formula, space group, theory, real part ε_1 of the complex permittivity for 633 nm light, imaginary relative permittivity (2nk) at 633 nm
ordered SrSn1.5Ge0.5, Imm2, r²SCAN, 3.1, 14
Au3K2, Immm, r²SCAN, -0.25, 14
AlGeHf4, P4/mcc, r²SCAN, 4.5, 14
C3NbTi5, C2/m, r²SCAN, 6.0, 15
Au4CaMg2Y, P4/mmm, r²SCAN, -13, 6.2
Rh2PtZn3, P4/mmm, r²SCAN, -2.7, 18
Hf2N, P42/mnm, r²SCAN, 2.2, 13
Cu6Ga5Sr3, Immm, r²SCAN, -8.0, 14
TiPdCuAu, I-4m2, r²SCAN, 7.9, 23
Ba2Cu2Pd, C2/m, r²SCAN, -1.2, 12
GaPd3Sc2, P-3m1, r²SCAN, -5.4, 6.6
B4CaCo4La, P4/mmm, r²SCAN, 0.00, 14
Hf2Au, I4/mmm, r²SCAN, 3.5, 20
CaGe4Rh4Y, P4/mmm, r²SCAN, -1.2, 17
C3OsSc3, Cmcm, r²SCAN, 6.5, 11
C3Ti2W, C2/m, r²SCAN, 3.2, 10
La2Pd3PtSi4, P-4m2, r²SCAN, -2.5, 12
Au4GaSn, C2/m, r²SCAN, -15, 18
IrRhSr6, C2/m, r2SCAN+rVV10, -3.6, 11
Ti4AuZnN2, P-6m2, r²SCAN, -0.35, 18
InSn4, Immm, r²SCAN, -38, 31
AlNb2Ti6, C2/m, r²SCAN, -4.5, 23
LaCuZn3, P63/mmc, r²SCAN, -8.1, 18
Au4Ba3Pd4, I-43m, r²SCAN, -3.0, 18
Fe2NiRh, Cmmm, r²SCAN, 1.8, 27
Ag2PtSr2, Cmcm, r²SCAN, -3.7, 9.3
Bi2Y, I4/mcm, r2SCAN+rVV10, 2.2, 16
ordered Ba0.5Sr0.5GaGe, P63/mmc, r²SCAN, 10, 13
BiInSn4, C2/m, r²SCAN, -30, 31
CaCu8Sc3, P3m1, r²SCAN, -7.4, 12
In3Se2S2, C2/m, r2SCAN+rVV10, 5.2, 1.4
MnRu, Pm-3m, r²SCAN, 2.0, 25